Simulation summary

aluminum nitride (AlN), P_Al defect, charge -3, spin 1/2, about C1 symmetry, nucleus: Al with 4 N at 1.82 to 1.89 Å, 3.13 Å from the atom with the most spin by HSE (remark: this charge is never the stable one; the isotropic part lacks core polarization) -> principal ²⁷Al hyperfine value (smallest in size) 38.9 MHz, principal ²⁷Al hyperfine value (middle in size) 39.1 MHz, principal ²⁷Al hyperfine value (largest in size) 46.8 MHz
α-Al2O3 (R-3c), In_Al defect, charge -1, spin 1/2, about C3 symmetry, nucleus: Al with 6 O at 1.85 to 1.99 Å, 4.84 Å from the atom with the most spin, mean of 3 alike by HSE (remark: this charge is never the stable one; the isotropic part lacks core polarization) -> principal ²⁷Al hyperfine value (smallest in size) 11.2 MHz, principal ²⁷Al hyperfine value (middle in size) 11.3 MHz, principal ²⁷Al hyperfine value (largest in size) 12.3 MHz